formula & symmetry & method & Voigt–Reuss–Hill shear modulus [GPa] & polycrystalline Young's modulus (Hill) [GPa] & c$_{11}$ [GPa] & c$_{12}$ [GPa] & c$_{13}$ [GPa] & c$_{33}$ [GPa] \\
\hline
SrAs$_2$O$_6$ & P$\bar{3}$1m & MACE-MPA-0 (machine-learned potential) & 56.20 & 144.1 & 260.1 & 107.8 & 46.91 & 139.1 \\